* amorphous In-Zn oxide (In:Zn = 1:2), O atom (bonded to 3 In and 1 Zn; 3.55 Å from the defect) at interstitial H (charge +1; as a hydroxyl; nearest metals Zn at 2.3 Å, In at 2.7 Å, Zn at 2.8 Å, In at 2.9 Å and Zn at 3.0 Å): LAK on r²SCAN geometries (remark: such values missed their lab check; a learned potential made the glass; includes a lasting rearrangement of the glass) quadrupole coupling C_Q of ¹⁷O 2.57 MHz
* 4H-SiC, complex formed by a Ti atom occupying a Si lattice site and a S atom occupying a C lattice site, 4H polytype, charge 0, spin 1, on the quasi-cubic site of C and the quasi-cubic site of Si, about C3v symmetry, nucleus: Si with 4 C at 1.83 to 1.94 Å, 2.71 Å from the atom with the most spin, mean of 3 alike: r²SCAN on HSE06 geometries net spin on the atom (in its Voronoi cell) 0.032 electrons
* HBr adsorbed on Cl-terminated Ge(111), with one Cl on each top Ge atom, molecularly adsorbed at 0.80 per nm²: r²SCAN+rVV10 deformation energy of the surface 0.00 eV, deformation energy of the adsorbate 0.00 eV, interaction energy of the deformed adsorbate and surface -0.16 eV, nonlocal dispersion term of the adsorption energy -0.08 eV, zero-point energy change on adsorption 0.02 eV, highest harmonic wavenumber of the adsorbate 2598 cm-1
* pre-reaction complex of the gas-phase oxidative addition Pt(CH3)2(CO) + CH3OH → PtH(CH3O)(CH3)2(CO), 2S+1 = 1: r²SCAN-D4//ωB97X-D3(BJ) (remark: not checked against measurements) enthalpy at 298 K relative to the separated reactants -72.6 kJ/mol
* zircon (ZrSiO4), F interstitial: DD-RSH-CAM (remark: the guest may have taken a host atom's site; this charge state isn't settled) distance from the F atom to its nearest neighbour, Si (charge +3) 1.64 Å
* pristine Co(0001), C atom (bonded to H and 2 C, and to 3 Co of the surface; one of 2 alike) of intact adsorbed Mo(C6H6)2, surface concentration Γ = 1.19 nm⁻²: r²SCAN ΔSCF on r²SCAN+rVV10 geometries (remark: its lab check passed, but had no case like this; partly dissociated, with a bond stretched by over 18%) core-level C 1s binding energy (from the Fermi level, calibrated to one measured line) 284.60 eV
* hydroxylated monoclinic HfO2(-111), with 2.3 terminal OH, 2.3 bridging OH and 2.3 H2O per nm², recoil ejection of Hf from the surface, kick along the outward normal to the Hf atom, which has 6 Hf-O bonds to the surface and lies 2.31 Å below the highest atom, 1.31 nm² cell at 0 K, one trajectory after a recoil of 20.85 eV, the departing fragment being the kicked atoms with any ligands that hung on them, less any that have broken away: r²SCAN molecular dynamics (remark: may be off, as the trajectory didn't conserve energy well) rise of the departing fragment (at 11.8 fs) 0.55 Å, rise of the departing fragment (at 23.8 fs) 1.06 Å, rise of the departing fragment (at 35.8 fs) 1.50 Å, rise of the departing fragment (at 52.3 fs) 2.02 Å, rise of the departing fragment (at 70.3 fs) 2.51 Å, rise of the departing fragment (at 94.3 fs) 3.02 Å
* wurtzite GaN (P63mc, no. 186), complex formed by a S atom occupying a N lattice site and a Be atom occupying a Ga lattice site, charge 0, atom: S with 1 Be at 2.14 Å and 3 Ga at 2.24 to 2.25 Å, part of the defect: PBEsol ΔSCF on r²SCAN geometries (remark: such values missed their lab check, which had only other elements) core-level S 2p binding-energy shift (relative to S on N's site at charge +1) -0.70 eV
* amorphous Ru36Ta54N10, melt-quenched: r²SCAN on PBEsol geometries (remark: a learned potential made the glass) rough share of the projected density of states at the Fermi level (on Ru) 43 %, rough share of the projected density of states at the Fermi level (on Ta) 56 %, rough share of the projected density of states at the Fermi level (on N) 1 %
* a 3-layer stack of MoSe2 in AbA BcB CaC stacking, sites lettered from the bottom, anions in capitals: rev-vdW-DF2 (remark: not checked against measurements; sensitive to the choice of valence shells) interlayer binding energy (per interface) 22.58 meV/Å²
* Ni2Si (Pnma, no. 62), added Re atom, kick-out configuration on an Ni site: r²SCAN Bader charge of Re -0.26 e, magnetic moment of Re 0 μB, relaxation volume 22.9 Å³, shortest Re-Si distance 2.41 Å, shortest Re-Ni distance 2.64 Å
* Rh (Fm-3m, no. 225), substitutional-interstitial Ru-O pair (Ru on the Rh site), supercell of 108 sites, pair distance 3.19 Å, 2 shared host neighbours, O with 4 neighbouring Rh: PBEsol on rescaled r²SCAN geometries (remark: not checked against measurements) binding energy (positive if they attract) -0.059 eV
* bixbyite In2O3 (Ia-3), Zr on In's site next to interstitial O, charge 0, spin 1/2, on the In site with 6 O at a mean 2.19 Å, about C1 symmetry, nucleus: In with 6 O at 2.09 to 2.22 Å, 3.8 Å from the atom with the most spin: HSE06 (remark: this charge is never the stable one) quadrupole coupling eQVzz/h of ¹¹⁵In 148 MHz, field-gradient asymmetry η 0.79, net spin on the atom (in its Voronoi cell) 0.001 electrons, net s spin on the atom (in its PAW sphere) -0.002 electrons, net d spin on the atom (in its PAW sphere) 0.002 electrons
* silicon oxidation by aqueous H2O2 in the cluster approximation (Si-Si bond of Si(SiH3)F2-SiH3), microsolvated by 4 additional H2O, c(etchant) = 1 mol/L, oxidation in multiple steps: ωB97M-V/SMD//B3LYP-D4 (remark: this method missed its lab check) electronic energy of the reactant complex relative to the separated reactants -29.5 kJ/mol, electronic energy of the first transition state relative to the separated reactants (Si-O forms and H transfer) -17.0 kJ/mol, electronic energy of the intermediate relative to the separated reactants (adduct) -23.4 kJ/mol, electronic energy of the second transition state relative to the separated reactants (Si-O forms, Si-Si breaks, O-O breaks and H transfer) 6.5 kJ/mol, electronic energy of the product complex relative to the separated reactants -587.3 kJ/mol
* solid Os(C16H20) (C16H20 has SMILES CC(C)(c1ccc[cH-]1)C(C)(C)c1ccc[cH-]1), molecular crystal, space group P21/c, 12 formula units per primitive cell, hypothetical packing copied from the Ru analogue: PBE0-D4//rev-vdW-DF2 (remark: the same calculation in rev-vdW-DF2 missed its lab check on differences between like compounds) static sublimation energy (no vibrations) 99.2 kJ/mol, sublimation enthalpy at 298 K (estimated as the static energy minus 2RT) 94.2 kJ/mol, D4 dispersion part of the static sublimation energy 106.7 kJ/mol
* α-cristobalite SiO2(101) with 2.4 OSiMe3 and 2.4 OH per nm², band of the rock of CH3 bonded to Si (the highest in wavenumber of 3 such; one mode per cell) at the reacting site after the step O-H* + HfCl4 → O-HfCl3* + HCl, 1.6 nm² cell: PBEsol (remark: not checked against measurements; one of several forms of this termination; the product may have lower forms; rough, from few k-points) infrared intensity (per cell, summed over both in-plane directions) 120 km/mol
* reaction Zr(MeCp)* + H* → Zr* + MeCpH* on Al-terminated D023-ZrAl3(110), MeCpH: 1-methylcyclopentadiene: r²SCAN+rVV10//rev-vdW-DF2 (remark: the same calculation in rev-vdW-DF2 missed its lab check; the path's real top is probably higher; a lower minimum lies just before the saddle; only an estimate, as no saddle converged) activation barrier from the separately adsorbed reactants 3.08 eV
* hydroxylated α-Al2O3(0001) (15.3 bridging OH/nm²), O atom (in a molecule with no bond to the surface; bonded to H and C; donating an H bond to O) of intact adsorbed tBuCOOH, surface concentration Γ = 0.73 nm⁻²: r²SCAN on r²SCAN+rVV10 geometries Bader charge of O (ground state) -1.28 e, Bader charge of O (with the core hole, counting its charge) -0.74 e, adsorbate's gain of Bader electrons with the core hole (which overstates the charge transfer) 0.12
* amorphous InGaZnO4 with a surface OH density of 6.9 nm⁻², C atom (in C6H16N2Zr; bonded to 3 H and N; one of 2 alike) of the adsorbed product of the step O-H* + O-Zr(NEtMe)3* → (O)2Zr(NEtMe)2* + HNEtMe (earlier: Zr(NEtMe)4 binds at O-H and loses NEtMe as HNEtMe), surface concentration Γ = 0.86 nm⁻²: r²SCAN on r²SCAN+rVV10 geometries (remark: one small patch, and a learned potential made the glass; the surface is metastable, as it has a lower form; the product may have lower forms) Bader charge of C (ground state) 0.36 e, Bader charge of C (with the core hole, counting its charge) -0.78 e, adsorbate's gain of Bader electrons with the core hole (which overstates the charge transfer) 0.11
* Ni(CH2CHCH2)2 adsorbed on Si-terminated NiSi2(111) precovered with 2.6 N(CH3)2 per nm², 1.15 nm² cell: r²SCAN+rVV10//rev-vdW-DF2 (remark: the same calculation in rev-vdW-DF2 missed its lab check on clean surfaces) adsorption energy (negative if bound) -2.36 eV, change in adsorption energy from the clean surface (positive if weaker) 0.82 eV
* bare, unpassivated (001) surface of the C54 polymorph of TiSi2, O atom (in CH3O; bonded to C, and to Ti of the surface) of reacted SiMe3(OMe) (split into C3H9Si (on Si and Ti) and CH3O (on Ti)), surface concentration Γ = 0.64 nm⁻²: PBEsol ΔSCF on r²SCAN+rVV10 geometries (remark: its lab check passed, but had no case like this; the thin slab distorts; the surface is metastable, as it has a lower form; other products may be lower) core-level O 1s binding energy (from the Fermi level, calibrated to one measured line) 531.25 eV
* crystalline InGaZnO4 (R3m) at a substitutional Ta doping level of 1.4×10²¹/cm³ (Ga-site fraction 11.1%), non-SOC calculation, crystal with distinct Ga and Zn layers, ordered array of charge-neutral dopants, local symmetry Cs, undoped lattice constants from r2SCAN: HSE06 on r²SCAN geometries (remark: not checked against measurements; another form is close in energy, and other methods may prefer it) Fermi level above the conduction band edge 1.914 eV
* O vacancy near the Al2O3/cation-terminated In0.5Ga0.5As(001) interface, 1.0 Å into the amorphous Al2O3 from interface 1, the upper cation-terminated (001) face of In0.5Ga0.5As against Al2O3, total charge +2, reaction: H in the O vacancy + H on a nearby anion → the vacancy + H2: HISS + transition-state theory with a kT/h prefactor (remark: one path at one site in one model; not checked against measurements) log10 of the zero-point-corrected forward rate per second (at 125 °C) 2.9, log10 of the zero-point-corrected forward rate per second (at 400 °C) 7.2, log10 of the zero-point-corrected reverse rate per second (at 125 °C) 8.3, log10 of the zero-point-corrected reverse rate per second (at 400 °C) 10.4
* cubic Y2O3, H interstitial, spin state with total moment 1 μB for defect charge 0 and 0 μB for defect charge -1, metastable form of the defect at charge 0: r²SCAN (remark: one charge is never the lowest (negative U); such energies were too low in their lab check) vertical emission energy if radiative (electron capture at charge 0) 2.14 eV
* Cl-terminated Si0.5Ge0.5(100)-(2×1) (one Cl per dimer atom), F atom (bonded to Si of the surface) of reacted NF3 (split into FN (on Ge and Si), F (on Si) and F (on Ge)), surface concentration Γ = 0.82 nm⁻²: PBEsol ΔSCF on r²SCAN+rVV10 geometries (remark: one random arrangement of the alloy; other products may be lower) core-level F 1s binding energy (from the vacuum level of the adsorbate-free surface, calibrated to one measured line) 691.38 eV
* hexagonal La2O3(0001) + 5.8 HBr/nm² (adsorbed on the bare surface), surface area of 1.20 nm² per cell: r²SCAN+rVV10 (remark: a rebuilt layer, which a real surface needn't reach; from a provisional projection) mean Br-La ICOHP (added Br bonded to 3 La) -2.24 eV, mean Br-La bond order ICOBI (added Br bonded to 3 La) 0.38
* amorphous In-Ga-Zn-O (In:Ga:Zn = 10:1:1), O atom (bonded to 2 In, 1 Ga and 1 Zn; 3.29 Å from the defect) at interstitial H (charge -1; as a hydroxyl; nearest metals In at 2.5 Å, In at 2.7 Å, In at 2.8 Å, Ga at 2.8 Å and Ga at 2.9 Å): r²SCAN (remark: not checked against measurements; a learned potential made the glass; it may ionize in a larger cell; metals trap two of the electrons, and in HSE06 such forms are almost never as stable as charge +1; without the cell's charged background, about 0.2 eV higher per unit of positive charge; with the core hole its sign may differ) initial-state O 1s binding-energy shift (relative to its element's mean in the defect-free film) -0.32 eV, initial-state O 1s binding-energy shift (relative to the same atom without the defect) -0.05 eV
* C vacancy near the SiO2/4H-SiC(1-100) interface, 1.2 Å inside the 4H-SiC as measured from interface 2, site with 4 bonds to Si: HISS (remark: one site in one model; a metastable level in HSE06; not converged with the cell's size; the same calculation in HSE06 missed its lab check) transition level above valence band of 4H-SiC (+2/+1) 1.45 eV
* intermediate in the aqueous cleavage of the Si-H bond of Si(OH)-H on an edge of a ten-atom cage cut from silicon and capped with H, as on a (100) face (a cluster model of silicon) by OH⁻ with N(CH3)4⁺, 3 further explicit waters, etchant at 1 mol/L, its parts already together, associative path; at this point: adduct: B3LYP-D4/C-PCM Si-H distance (bond to the leaving group) 1.500 Å
* amorphous In-Ga-O with In:Ga = 2:1, Ga atom (bonded to 5 O; 3.73 Å from the defect) at interstitial H (charge -1; as a hydroxyl; nearest metals Ga at 2.5 Å, In at 2.6 Å, In at 2.7 Å, Ga at 2.8 Å and In at 3.5 Å): LAK on r²SCAN geometries (remark: such values missed their lab check; a learned potential made the glass; it may ionize in a larger cell; metals trap two of the electrons, and in HSE06 such forms are almost never as stable as charge +1; the sign means little, as η is near 1) quadrupole coupling C_Q of ⁷¹Ga -10.2 MHz
* Sn_2 on clean GaAs(110), not reacted with the substrate: r²SCAN+rVV10 (remark: this method missed its lab check) energy of the heaped or upright form less the flat-lying form 1.36 eV
* polar orthorhombic (Pca21) Hf0.5Zr0.5O2 with Lu on 6.25% of the cation sites and compensating vacancies on 1.56% of the O sites, (111) film at -2% biaxial strain, one quasi-random Hf15Zr15Lu2O63 cell, lowest unconstrained path found for polarization reversal in 32 formula units: HSE06 on r²SCAN+rVV10 geometries calculated band gap (at the transition state) 4.99 eV